Computed values

Task: estimate the LAK ΔSCF on r²SCAN geometries result for a Zn atom (neighbours O at 1.91, 1.93, 1.95 and 1.97 Å; nearest metal Zn at 2.78 Å; 2.51 Å from the defect) at interstitial H (charge +1; as a hydroxyl; nearest metals Zn at 2.4 Å, Zn at 2.5 Å, Zn at 2.5 Å, Zn at 2.5 Å and In at 2.6 Å) in amorphous In-Zn mixed oxide with a molar In-to-Zn ratio of 1:3 (remark: not checked against measurements; a learned potential made the glass; without the cell's charged background, about 0.2 eV higher per unit of positive charge).
Answer: XPS chemical shift ΔE_b of the Zn 2p level relative to its mean in the defect-free film 0.13 eV

Q: What does transition-state theory on rev-vdW-DF2//r²SCAN+rVV10 give for bis(ethylcyclopentadienyl)ruthenium adsorbed on a full inhibitor layer of butyltrihydroxysilane (bound by Si(nBu)(OH)3 → SiC4H11O3* + ½ H2; 5.6 per nm²), less one molecule per cell, on clean TiN(100) (in-plane cell area 1.78 nm²) (remark: not checked against measurements; with estimated vibrations)?
A: The base-10 logarithm of the rate constant for desorption of the intact molecule in s⁻¹ at 150 °C is 12.6.

Q: What does r²SCAN+rVV10 give for Ta(110)-supported Sb6 cluster (unreacted on the surface) (remark: this method missed its lab check)?
A: The energy of the heaped or upright form less the flat-lying form is 5.12 eV.

Task: estimate the hybrid DFT (HSE06) result for a cadmium-for-silicon substitution in GeSi3 [P-4m2, No. 115] (ordered alloy, 2g site coordinated by 2 Si and 2 Ge, mean distance 2.38 Å) (remark: a charge may not be stable; a further charge may be stable; this method missed its lab check).
Answer: minimum stable charge state -2 e

Task: estimate the RPBE//rev-vdW-DF2 result for the reaction CH3CH2CH2* → CH3CH2CH* + H* on Rh(211) (remark: not checked against measurements).
Answer: reaction energy with each species adsorbed separately -0.18 eV

Task: estimate the LDA on r²SCAN+rVV10 geometries result for a slab model of the orthorhombic Pca21 Hf0.5Zr0.5O2 (100) surface (free-standing, 2 cation layers) (polarization along c, alternating Hf and Zr planes, 2 O per 26 Å² cell on each surface replaced by 2 F each) (remark: not checked against measurements; rough, as the bare film leaves this phase).
Answer: energy of the exchange reaction between the bare film and HF, evolving H2O, per O replaced by 2 F (negative if exothermic) -2.205 eV

Q: What does DD-PBE0 give for a peroxide O-O bond arising from self-trapping of holes (net charge +2) in amorphous In-Ga-Zn-O with [In]:[Ga]:[Zn] = 1:4:1 (within a few Å of an O site at E_V, initially d(O–Ga) = 1.90 Å and d(O–Zn) = 1.91, 1.98 Å) (remark: a learned potential made the glass; not checked against measurements, and a related check on crystals missed; one site in one model; includes a lasting rearrangement of the glass)?
A: The E_c − ε(0/2+) is 2.84 eV and the ε(0/2+) − E_v is 1.44 eV.

Task: estimate the r²SCAN + T-matrix and Boltzmann transport result for interstitial Mg in cubic BAs [F-43m] (charge +2, no free-carrier scattering, 1e20 defects/cm³) (remark: this method missed its lab check on dopants that give free carriers).
Answer: average inverse relaxation time for phonon-defect scattering at 1.5 THz 0.13 ns⁻¹, average inverse relaxation time for phonon-defect scattering at 2 THz 0.46 ns⁻¹, average inverse relaxation time for phonon-defect scattering at 3 THz 3.2 ns⁻¹, average inverse relaxation time for phonon-defect scattering at 4 THz 18 ns⁻¹, average inverse relaxation time for phonon-defect scattering at 6 THz 96 ns⁻¹ and average inverse relaxation time for phonon-defect scattering at 8 THz 88 ns⁻¹

Task: estimate the transition-state theory on r²SCAN+rVV10 result for the reaction [C5H14NSi]* + Ta(NtBu)(NMe2)3 → NMe2* + [C5H14NSi]Ta(NtBu)(NMe2)2* (Ta(NtBu)(NMe2)3 = (tert-butylimido)tris(dimethylamido)tantalum) at a full inhibitor layer of (dimethylamino)trimethylsilane (bound by SiMe3(NMe2) → SiC5H14N* + ½ H2; 1.9 per nm²) on pristine Ru(0001) (1.57 nm² supercell, gas pressure 10 Pa) (remark: not checked against measurements; from a constrained structure, not a true saddle; the final products' energy is unknown; with estimated vibrations).
Answer: log10(net TOF / s⁻¹) at 150 °C, without competing reactions -34.5, log10(net TOF / s⁻¹) at 250 °C, without competing reactions -29.2 and log10(net TOF / s⁻¹) at 350 °C, without competing reactions -25.6

Task: estimate the PBEsol on r²SCAN+rVV10 geometries result for a short-circuited Pt(001)/PbTiO3(001)/Pt(001) capacitor with a tetragonal P4mm film (17 cation planes thick, ending in PbO, fcc Pt strained to fit the film, abrupt single-domain model, with La in place of all the outermost cations at its top interface, at the top electrode) (remark: the same calculation in r2SCAN+rVV10 missed its lab check; carriers spilled into the film in r2SCAN+rVV10, so barriers and fields reflect a pinned band edge, not the interface; a band edge is near the Fermi level in r2SCAN+rVV10, so carriers may spill into the film; includes any change in the interface's bonding).
Answer: electron barrier change ΔΦ_n upon polarization switching (away from the electrode minus toward it) 1.93 eV

Task: estimate the PBE0-D3(BJ)/SMD//B3LYP-D4 result for the oxidation of the Ge–H bond in the SiGe cluster model Ge(SiH3)2F–H by HO2⁻ in water (explicit solvation by 3 extra waters, 1 molar etchant, oxidation in more than one elementary step) (remark: this method missed its lab check; no saddle was found, so a constrained structure stands in for it).
Answer: G(TS1) − G(separated reactants) for Ge–O formation at 25 °C 17.5 kJ mol⁻¹

Q: What does ωB97X-D3(BJ) give for the gas-phase protolysis MoH2Cp2 + N2H4 → MoH2(NH2NH)Cp + CpH?
A: The length of the first reactant's molybdenum–carbon bond undergoing reaction is 2.22 Å, the Mayer bond order of the reacting Mo-C bond in the first reactant is 2.41, the Mo Hirshfeld charge (first reactant) is 0.35 e, the reacting H-N bond distance in reactant 2 is 1.02 Å and the Mayer bond index for the H-N bond that reacts in the second reactant is 0.99.

Q: What does optB88-vdW//rev-vdW-DF2 give for SiClI3* on Si-terminated t-WSi2(112) (remark: the same calculation in rev-vdW-DF2 missed its lab check on binding energies; an adsorbate has partly split)?
A: The adsorption Gibbs free energy ΔG_ads(T, p) at T = 200 °C and p = 10 Pa, harmonic approximation is 0.01 eV, the adsorption Gibbs free energy ΔG_ads(T, p) at T = 300 °C and p = 10 Pa, harmonic approximation is 0.27 eV and the adsorption Gibbs free energy ΔG_ads(T, p) at T = 400 °C and p = 10 Pa, harmonic approximation is 0.53 eV.

Q: What does DFT (r2SCAN) give for an O atom (bonded to 2 In and 1 Ga; 3.02 Å from the defect) at interstitial H (charge -1; as a hydroxyl; nearest metals In at 2.4 Å, Ga at 2.5 Å, In at 2.5 Å, In at 2.7 Å and Ga at 3.0 Å) in amorphous In-Ga mixed oxide with a molar In-to-Ga ratio of 1:1 (remark: such values missed their lab check; a learned potential made the glass; metals trap two of the electrons, and in HSE06 such forms are almost never as stable as charge +1; includes a lasting rearrangement of the glass)?
A: The ¹⁷O quadrupolar coupling constant C_Q is 4.33 MHz and the EFG asymmetry parameter η is 0.60.

Task: estimate the r²SCAN ΔSCF on r²SCAN+rVV10 geometries result for an N atom (bonded to 2 C and Zr) of intact adsorbed Zr(NMe2)4 on hydroxylated α-Al2O3(0001) (15.3 bridging OH/nm²) (0.73 nm⁻² coverage) (remark: not checked against measurements).
Answer: N 1s core-electron binding energy shift (ΔCEBE) from N attached to 2 C and one Zr in gaseous Zr(N(CH3)2)4 -1.35 eV, ΔE_initial(N 1s) relative to N bonded to 2 C and Zr in Zr(NMe₂)₄(g) -0.62 eV and final-state (screening) part of the N 1s shift (relative to N bonded to 2 C and Zr in gaseous Zr(NMe2)4) -0.73 eV

Task: estimate the a collision-limit estimate on r²SCAN-D4//PBE0-D3(BJ) with Lindemann falloff result for the gas-phase reaction Al(CH3CH(CH2)CH3)2(hfac) → Al(CH3CH(CH2)CH3)2 + hfac (hfac: hexafluoroacetylacetonate) (remark: not checked against measurements).
Answer: log10 of the upper limit to the rate constant in s⁻¹ at 300 °C in 100 Pa of N2 -30.2